DFT results

## amorphous InGaZnO4 of low density (4.75 g/cm³), Zn atom (bonded to 3 O; 3.12 Å from the defect) at interstitial H (charge -1; as a hydroxyl; nearest metals Zn at 2.6 Å, In at 2.8 Å, In at 2.8 Å, Zn at 2.9 Å and Zn at 3.1 Å)
r2SCAN results
remark: such values missed their lab check; a learned potential made the glass; it may ionize in a larger cell; metals trap two of the electrons, and in HSE06 such forms are almost never as stable as charge +1
quadrupole coupling C_Q of ⁶⁷Zn: 48.5 MHz
field-gradient asymmetry η: 0.65